Computed values

compound & system & functional & remark & a-axis lattice constant [Å] & b-axis lattice parameter [Å] & lattice constant c [Å] \\
\hline
polar orthorhombic (Pca21) HfO2 with La on 12.5% of the cation sites, Ce on 6.25% of the cation sites and compensating vacancies on 3.12% of the O sites & stress-free, one quasi-random Hf26La4Ce2O62 cell & DFT (LDA) & not checked against measurements; the polar phase is strongly distorted & 5.208 & 5.105 & 5.107 \\